First-principles data

Task: estimate the HSE06 on HSE06+D3(BJ) geometries result for an Al atom (bonded to 4 O at 1.71 to 1.93 Å; 2.0 Å into the amorphous Al2O3 from the interface) in a stack of amorphous Al2O3 on SnO(001) (remark: one small model of the interface).
Answer: intrinsic-atomic-orbital (IAO) charge of Al (ground state) 1.33 e